DFT results

formula	symmetry	system	functional	remark	result
CuMg2GaS4	#121	Mg monovacancy	DFT-HSE06	-	(+2/0) transition level above the valence band 0.09 eV; (+2/0) transition level below the conduction band 2.86 eV; (0/-1) acceptor level above the valence band 0.58 eV; (0/-1) acceptor level below the conduction band 2.38 eV; (-1/-2) double acceptor level above the valence band 1.20 eV; (-1/-2) double acceptor level below the conduction band 1.76 eV
half-Heusler ScNiSb	F-43m	neutral Ni vacancy, Ni-rich	DFT-r2SCAN	-	formation enthalpy 1.0 eV
Hf5Ge3	P63/mcm	dilute Sb solute	DFT-r2SCAN	it replaces Ge; with a chemical potential of -1.13 eV for the replaced atom	heat of solution ΔH_sol from the pure element -0.40 eV
SrPtAuSn2(101) surface	#129	2 Sr termination above AuSn	DFT-r2SCAN	-	E_vac − EF 2.3 eV
Bi2AsS2	#12	Cl-on-S substitution, Wyckoff 4i, at 0.47 0 0.76 in direct coordinates	DD-RSH-CAM	-	(+1/0) donor level above the valence band 0.55 eV; (+1/0) donor level below the conduction band 0.00 eV
HfO2	Pca21	Ti on Hf's site next to interstitial O	DFT-HSE06	-	(+2/0) transition level above the valence band 1.04 eV; (+2/0) transition level below the conduction band 5.04 eV; (0/-2) transition level above the valence band 2.44 eV; (0/-2) transition level below the conduction band 3.65 eV; (-2/-3) triple acceptor level above the valence band 4.05 eV; (-2/-3) triple acceptor level below the conduction band 2.04 eV
Ba3In2O6	#139	F-on-O substitution, at (0, 0, 0.3) on a 4e lattice site	r2SCAN with HSE06 band edges	-	(+1/0) donor level above the valence band 2.09 eV; (+1/0) donor level below the conduction band 0.01 eV
hexagonal BN	-	C-on-N substitution adjacent to a B monovacancy	PBE0	C_N–v_B can rearrange into a lower defect	(-1/-2) double acceptor level above the valence band 3.91 eV
α-GaN	-	Li interstitial defect	DFT-HSE06	-	defect magnetic moment μ in the q = +1 state 0 Bohr magnetons
SrSn2Se3(101) surface	#71	a half layer of SrSe termination above SnSe	r2SCAN+rVV10	-	outward displacement of the outermost Sr atoms relative to the slab centre -0.02 Å; outward displacement of the outermost Se atoms relative to the slab centre -0.01 Å
ordered In0.125Al0.875N	#8	N monovacancy, 4b site (0.03, 0.27, 0.19)	r2SCAN with HSE06 band edges	further charges may be stable	free-to-bound emission linewidth at 300 K (hole capture in charge state 0) 0.54 eV
Ruddlesden-Popper SrLa2Al2O7	-	Sr monovacancy, at the allowed chemical potentials that minimize its formation energy	r2SCAN with HSE06 band edges	-	defect formation energy ΔHD,q (q = +2, EF = EV) 4.84 eV; defect formation energy ΔHD,q (q = -1, EF = EV) 5.19 eV; defect formation energy ΔHD,q (q = -2, EF = EV) 6.27 eV
orthorhombic PbO	-	F-on-O substitution, at the allowed chemical potentials that minimize its formation energy	r2SCAN+rVV10 with HSE06 band edges	further charges may be stable	midgap formation energy -0.32 eV
W2N	#194	isolated Co solute atom	DFT-r2SCAN	it replaces W	enthalpy of solution at saturation 0.46 eV; solute-induced volume change -3.4 Å³ per solute atom; impurity moment μ_imp 1.4 Bohr magnetons
NbBO4	I41/amd	(101) surface, ending in BO over O	DFT-r2SCAN	-	surface energy σ 0.9 J m⁻²
Ni3PtSi4(001) surface	#6	a half layer of Si termination above Si and Pt	DFT-r2SCAN	-	E_vac − EF 4.7 eV